Calculated properties

Calculations on a neutral Te vacancy in a sheet of MoTe2 (36-atom cell) with DFT (PBE) yield an electron affinity of 4.08 eV.
With DFT (PBEsol), we obtain for the copper metavanadate(100) surface (P$\bar{1}$) (slab thickness = 3.5 Å) an electron affinity of 5.99 eV.
With DFT (PBE), we obtain for a (11-20) film of GeTe (about 8 Å thick, with Cd for the outermost Ge) an electron affinity of 4.38 eV.
Calculations on a sheet of α-PtO2 (P-3m1) (2 layers) with PBE+D3(BJ) yield an electron affinity of 5.45 eV.